Computed values

r²SCAN+rVV10 predicts that the etch step *Ga + *OH + HF(g) + H2O(g) → *Ga-F + H2O(g) + H2O(g) (HF turning OH into H2O, with H2O as the proton's relay) on hydroxylated β-Ga$_2$O$_3$(010) with 5.8 terminal and 5.8 bridging OH per nm² (1.37 nm² cell) has a new Ga-F bond length in the product of 1.87 angstrom.